ScSiBi4 (space group Cmcm) by r²SCAN+rVV10 → heat of formation -0.16 eV per atom
tetragonal Mo7ReSi16 (space group P4/mmm) by PBEsol → modulus of elasticity in shear 185.2 GPa, Young's modulus E 435 GPa